At the TASK level, interstitial hydrogen near the interface between SiO2 and Si(111) (z = 1.2 Å into a-SiO2 (z = 0 at interface 2), nearest bonded atoms 1 O at q = +1 and 1 Si at q = -1) (remark: one site in one model; the same calculation in HSE06 missed its lab check) shows a (+1/-1) charge transition level above the Si VBM of 0.31 eV.